We ran DFT-LDA on tetragonal rutile O2Sn (+1.5% uniaxial strain along [001]) and found that its reciprocal of the direction-averaged inverse hole effective mass is 1.366 m_0, its E(ε) − E(0) is 2.476 meV atom⁻¹ and its uniaxial stress σ (positive in tension) is 4.302 GPa.
When Hf2O5Rb2 in P4/mmm, No. 123 is calculated with r²SCAN, the theoretical energy band gap is 2.19 eV.
When GeSi in P6_3mc, No. 186 (-1.5% biaxial strain in the (0001) plane) is calculated with Tersoff (force field), the frequency of the lowest Γ-point optical mode (negative values denote imaginary frequencies) is 75.45 cm⁻¹.
We ran GGA-PBEsol on smithsonite (ZnCO3) in R-3c and found that its reciprocal of the direction-averaged inverse hole effective mass is 1.584 m_0.